crystal; symmetry; method; remark; energy of formation [eV/atom]
Al3NiRu; P3m1; DFT-HSE06; -; -0.61
TaW3S6Se2; P3m1, No. 156; optB88-vdW; doubtful: it includes the strain energy of another functional's geometry; -0.92
GaAl3N3P; P1, No. 1; PET-MAD-S 1.6 (machine-learned potential); -; -1.00
CdClI; P2/m, No. 10; r2SCAN+D3(BJ); -; -1.16